DFT results

Crystal & System & Method & Remark & Minimum adsorbate–surface O–Si distance [Å] & O-O bond length of the adsorbed species [Å] \\
\hline
O2 adsorbed on Si-terminated tetragonal WSi2(112) precovered with 12.9 O per nm² & 1.24 nm² cell & rev-vdW-DF2 & the surface itself rearranges; the layer rearranges into a higher form than its reference, and a lower one may exist; it may split as it lands; may include a further rebuilding of the surface & 1.76 & 1.49 \\